First-principles data

[PET-OMAD-S+D3(BJ) (machine-learned potential)] monoclinic TiS2Br2 (space group C2/m): bulk modulus B = 30 GPa
[SevenNet-l3i5+D3(BJ) (machine-learned potential)] orthorhombic Sn3HfO8 (space group C222): bulk modulus B = 155 GPa
[MACE-MPA-0 (machine-learned potential)] tetragonal Mn2Au3 (space group I4/mmm): bulk modulus B = 114 GPa
[DFT-PBEsol] orthorhombic NaLi3ZrSe2S2 (space group Cmm2): bulk modulus B = 21 GPa
[PET-MAD-S 1.6 (machine-learned potential)] orthorhombic Nb5Ga6 (space group Cmmm): bulk modulus B = 147 GPa
[MACE-MPA-0 (machine-learned potential)] Nb4CoNi3Si4 (space group Pm): bulk modulus B = 216 GPa
[DFT-PBEsol] tetragonal MnAlSn (space group P4/nmm): bulk modulus B = 93 GPa
[PET-OMat-S (machine-learned potential)] tetragonal YZrN2 (space group P4/mmm): bulk modulus B = 191 GPa
[SevenNet-0 (machine-learned potential)] trigonal InAl5PAs5 (space group P3m1): bulk modulus B = 66 GPa
[DFT-PBEsol] CaAuZn2Ga (space group I4mm), on the lattice of SrAuZn2Ga: bulk modulus B = 54 GPa
[PET-MAD-S 1.6 (machine-learned potential)] monoclinic Mg3CdZn2Te6 (space group Cm): bulk modulus B = 39 GPa
[MACE-MPA-0 (machine-learned potential)] trigonal Co5Si (space group P-3m1): bulk modulus B = 224 GPa